Computed values

gas-phase reaction BH2 → BH + H; CCSD(T)//PBE0-D3(BJ) (remark: not checked against measurements); enthalpy of bond dissociation at 298 K: 332.0 kJ mol⁻¹
In-Ga-Zn oxide (amorphous, 4:1:1 metal atomic ratio), In atom (with a share of the trapped electrons; neighbours O at 2.09, 2.18, 2.19 and 2.43 Å; nearest metal Zn at 2.64 Å; 1.78 Å from the defect) at an O vacancy holding one H (charge -1; as H on metal; the missing O was bonded to 2 In, 1 Ga and 1 Zn; nearest metals Zn at 1.8 Å, In at 1.8 Å, Zn at 2.5 Å, In at 2.7 Å and In at 3.5 Å); DFT (r2SCAN) (remark: such values missed their lab check, which had only other elements; a learned potential made the glass; it may ionize in a larger cell; metals trap two of the electrons, and in HSE06 such forms are almost never as stable as charge +1); C_Q(¹¹⁵In): -258 MHz; asymmetry ηQ of the quadrupole coupling tensor: 0.71
the gas-phase dissociation IrHF → IrH + F; ωB97M-V//ωB97X-D3(BJ) (remark: not checked against measurements; a ground state's spin is unsure); bond dissociation energy (BDE) at 0 K: 3.99 eV
InGaZnO4 [P2/m], Zn on In's site, with its cations ordered, on the In site with 6 O neighbours at a mean 2.19 Å, net spin 1 μB at charge 0 and 0 μB at charge -1, in a metastable form at charge -1; DFT (r2SCAN) (remark: this method missed its lab check); trap level Et − Ev (0/-1): 0.22 eV; trap depth Ec − Et (0/-1): 1.57 eV
gaseous Rh(acac)3, 10 Pa in 100 Pa of N2, acac: acetylacetonate; unimolecular rate theory on ωB97M(2)//PBE0-D3(BJ) (remark: the same calculation in ωB97M-V missed its lab check on main-group rates); log k upper limit (base 10, k in s⁻¹) for total one-step unimolecular decomposition at 100 °C: -19.8; log k upper limit (base 10, k in s⁻¹) for total one-step unimolecular decomposition at 200 °C: -11.8; log k upper limit (base 10, k in s⁻¹) for total one-step unimolecular decomposition at 300 °C: -5.9; log k upper limit (base 10, k in s⁻¹) for total one-step unimolecular decomposition at 400 °C: -1.7; lower bound on decomposition temperature T_dec, defined by a total one-step unimolecular rate of 0.01 s⁻¹: 390 °C
O adatom on free-standing monolayer h-BN; dielectric-dependent range-separated hybrid r2SCAN (remark: the conduction band edge is a weakly bound state; such values missed their lab check); trap depth Ec − Et (+1/0): 8.08 eV; trap depth Ec − Et (0/-1): 3.42 eV
gaseous trimethoxo(pentamethylcyclopentadienyl)titanium (Ti(C5Me5)(OMe)3), C atom (bonded to 3 H and C; one of 5 alike), isolated molecule; r2SCAN on r2SCAN+rVV10 geometries; Bader atomic charge q(C) in the electronic ground state: 0.01 e; Bader charge on core-ionised C, counting the hole's positive charge: -1.12 e; spread of the C 1s initial-state shifts across like atoms (highest minus lowest): 0.37 eV
polar orthorhombic Hf0.5Zr0.5O2 whose cation sites are 6.25% Al and 6.25% Y, with 3.12% of the O sites vacant to compensate, stress-free, one Hf14Zr14Al2Y2O62 SQS, homogeneous ferroelectric reversal, oxygen shifting across the cation planes via the Pbcm phase; r2SCAN+rVV10 (remark: this method missed its lab check; real films switch at far lower fields); theoretical intrinsic coercivity from the steepest slope of the polarization-reversal path, forward: 14.7 MV/cm; intrinsic coercive field for backward switching, from the steepest slope of the energy path: 16.1 MV/cm
gaseous HfF2Cl⁻, singlet, anion of: chlorodifluorohafnium; ωB97X-D3(BJ); Hf Hirshfeld charge: 0.03 e; per-atom F Hirshfeld charge: -0.33 e; Cl Hirshfeld charge: -0.36 e
hydrogen atom adsorbed on the Al/Ir termination of IrAl(110), H coverage 2.0 atoms/nm², lowest-energy site; r2SCAN+rVV10 on rescaled rev-vdW-DF2 geometries (remark: the same calculation in rev-vdW-DF2 missed its lab check on pure metals); dissociative adsorption energy of gaseous H2 per H atom (negative for exothermic adsorption): -0.72 eV
bare CoSi2(111) slab whose topmost trilayer is Si–Co–Si, surface Co atom (bonded to 7 Si, and to Zn of the adsorbate; 0.6 Å below the adsorbate-free surface's top heavy atom; one of 2 alike) beside reacted ZnEt2 (split into C2H5Zn (on Co and Si) and C2H5 (on Si)), surface coverage 0.91 nm⁻²; r2SCAN+rVV10 (remark: other products may be lower); shortest Co-Si bond distance: 2.26 angstrom; maximum Co–Si bond length: 2.34 angstrom; Co(surface)-Zn(adsorbate) bond distance: 2.87 angstrom
nickel at the Σ3 (112)[1-10] symmetric tilt grain boundary in fcc copper, X_Cu substitutional at the GB, distance to GB plane 2.0 Å, one X atom per 0.63 nm²; DFT (r2SCAN) (remark: this method missed its lab check); segregation energy relative to a substitutional site in bulk Cu (negative = favorable segregation): 0.00 eV
4H-SiC(0001), with one H on each top Si atom, after replacing 3.1 H per nm² by F, removal of one surface atom as SiF(g), surface unit cell of 0.98 nm²; rev-vdW-DF2//r2SCAN+rVV10 (remark: not checked against measurements; an upper bound; on the hexagonally stacked one of this polytype's two terraces); E_removal (easiest site found, any ligands from the surface): 9.34 eV
reaction FeF2(CO)4(g) → FeF(CO)4(g) + F(g); ωB97M-V//ωB97X-D3(BJ) (remark: not checked against measurements; the double hybrid and the other functionals disagree; a ground state's spin is unsure); bond dissociation energy (BDE) at 0 K: 3.51 eV
an isolated pair of neutral Zr and Cs atoms, lowest electronic state found; scalar-relativistic r2SCAN; energy gap between the two lowest electronic configurations found at 2 Å: 0.19 eV; energy gap between the two lowest electronic configurations found at 2.2 Å: 0.14 eV; energy gap between the two lowest electronic configurations found at 2.4 Å: 0.11 eV; energy gap between the two lowest electronic configurations found at 2.6 Å: 0.04 eV; energy gap between the two lowest electronic configurations found at 2.8 Å: 0.04 eV; energy gap between the two lowest electronic configurations found at 3 Å: 0.04 eV
gaseous GeCl3Br, name: bromotrichlorogermane; B2GP-PLYP-D3(BJ)//ωB97X-D3(BJ) (remark: not checked against measurements); adiabatic ionization energy: 10.83 eV; vertical first electron affinity: 0.82 eV; adiabatic electron affinity (AEA): 2.00 eV; VDE of the anion: 3.45 eV